Simulation summary

[HSE06] RhAl3 in C2/c: density of states within about 0.2 eV of the Fermi level = 0.238 states/eV per atom
[BLYP] CoNi7 in Fm-3m: density of states within about 0.2 eV of the Fermi level = 1.520 states/eV per atom, spin polarisation near the Fermi level = -80.97 %, largest spin moment on one atom = 1.660 μB